We ran r2SCAN on Ti3Pt3Ge2Pb (space group I-4m2) (remark: doubtful) and found that its CBM effective mass is 2.91 m₀.

We ran HSE06 on NbCoSi (space group #216) and found that its CBM effective mass is 0.23 m₀.

When SrAl2TiO6 (space group #148) is calculated with r2SCAN (remark: doubtful), the CBM effective mass is 2.67 m₀.

When ordered Mg0.4Hg0.2Zn0.4Se (space group #160) is calculated with LDA, the CBM effective mass is 0.07 m₀.

When LaAlTa2O8 (space group #44) is calculated with r2SCAN+D3(BJ), the CBM effective mass is 1.26 m₀.

We ran LMBJ on MgHg2Se2Te (space group Cm) and found that its CBM effective mass is 0.12 m₀.

We ran HSE06 on CsCuC2 (space group #123) and found that its CBM effective mass is 0.49 m₀.

We ran WC on Cd5ZnS4Se2 (space group #25) and found that its CBM effective mass is 0.10 m₀.

We ran optB88-vdW on SnHfSi2O7 (space group C2) and found that its CBM effective mass is 1.15 m₀.

We ran r2SCAN on MgAgAsO4 (space group #63) and found that its CBM effective mass is 0.34 m₀.

When ordered Sr0.5Ca0.5S (space group #166) is calculated with LDA, the CBM effective mass is 0.41 m₀.

When ZnFeP2O7 (space group #1) is calculated with HSE06, the CBM effective mass is 0.56 m₀.

We ran AK13 on SrAlGaPo4 (space group I222) and found that its CBM effective mass is 0.28 m₀.

When Ag2HgZrS2TeSe (space group #1) is calculated with LDA (remark: doubtful), the CBM effective mass is 0.73 m₀.

We ran HSEsol+SOC on Ca3Zr2TiN6 (space group C2/m) (remark: doubtful) and found that its CBM effective mass is 0.30 m₀.

We ran PBEsol on Ga2Se5 (space group #87) and found that its CBM effective mass is 0.19 m₀.

When Ba3Zn2O5 (space group Immm) is calculated with PBEsol (remark: doubtful: the gap is so narrow that the bands may be inverted), the CBM effective mass is 0.63 m₀.

We ran GAM on InGa2Al3P6 (space group P3m1) and found that its CBM effective mass is 0.23 m₀.

We ran PBEsol on ordered Cs0.5Na0.5MgBi (space group #99) (remark: doubtful: the gap is so narrow that the bands may be inverted) and found that its CBM effective mass is 0.06 m₀.

When Ca2ZrSnN4 (space group #10) is calculated with r2SCAN, the CBM effective mass is 0.42 m₀.

When La3InS6 (space group #146) is calculated with SCAN+rVV10, the CBM effective mass is 0.97 m₀.

We ran LDA on SrCaNI (space group P63mc) (remark: doubtful) and found that its CBM effective mass is 0.25 m₀.

When LaHI2 (space group #160) is calculated with LDA, the CBM effective mass is 1.21 m₀.

When CsSnH (space group #11) is calculated with PBEsol, the CBM effective mass is 0.18 m₀.